DFT results

At the DFT (r2SCAN) level, Zr5Si2Sb [I4/mcm, No. 140] shows a mean interband ε2 from 800 to 2500 nm of 32.
At the DFT (r2SCAN) level, TiRuRhIn [F-43m, No. 216] shows an elastic constant (C11) of 330 GPa, an elastic constant (C12) of 145 GPa and an elastic constant (C44) of 103 GPa.
At the r²SCAN+rVV10 level, In2GaNpCl6 [R3] shows an energy above hull of 124 meV/atom, a cohesive energy of 3.60 eV/atom, a density of 4.21 g/cm³ and a formation energy with spin-orbit coupling of -1.466 eV/atom.
According to DFT (r2SCAN), Nb2In5 [P4/mbm, No. 127] has a nearest neighbours (Nb–In) of 2.96 Å and a nearest neighbours (In–In) of 2.98 Å.
At the DFT (r2SCAN) level, ordered ScSb0.5P0.5 [P6_3/mmc, No. 194] shows a states at the Fermi level of 0.23 per eV per atom.
At the DFT (r2SCAN) level, Sc2RhGa5 [I4/mmm, No. 139] shows a mean Bader basin volume (Sc) of 10.6 Å³, a mean Bader basin volume (Rh) of 20.8 Å³ and a mean Bader basin volume (Ga) of 17.6 Å³.
At the DFT (r2SCAN) level, YMg2Pt3 [P4/mmm, No. 123] shows a width of hyperbolic range of 0.00 eV and a mean interband ε2 from 800 to 2500 nm of 31.
At the r²SCAN+rVV10 level, CsTlSnCl6 [P312, No. 149] shows an electron density of states mass of 2.1 m_e, an effective density of conduction states at 300 K of 7.9e+19 per cm³, a distance to the next conduction band of 1.97 eV, a hole mass of 7.4 m_e, a hole density of states mass of 7.2 m_e and an effective density of valence states at 300 K of 4.9e+20 per cm³.
According to r²SCAN+U, KFeF4 [Cmcm] has an electron density of states mass of 33 m_e, an effective density of conduction states at 300 K of 4.8e+21 per cm³, a distance to the next conduction band of its spin of 0.00 eV, a hole mass of 4.7 m_e, a hole density of states mass of 6.7 m_e and an effective density of valence states at 300 K of 4.4e+20 per cm³.
According to DFT (r2SCAN), Fr3PdF5 [P4/mbm] has a mean Bader basin volume (Fr) of 38.9 Å³, a mean Bader basin volume (Pd) of 21.5 Å³ and a mean Bader basin volume (F) of 16.3 Å³.
At the DFT (r2SCAN) level, strontium hafnium sulfide [C2/m, No. 12] shows a mean Bader charge (Sr) of 1.54 e, a mean Bader charge (Hf) of 2.26 e and a mean Bader charge (S) of -1.27 e.
At the hybrid DFT (HSE06) level, BaLa2GeN4 [Cmcm, No. 63] shows a calculated least direct gap of 1.61 eV and a calculated band gap with spin-orbit coupling of 1.38 eV.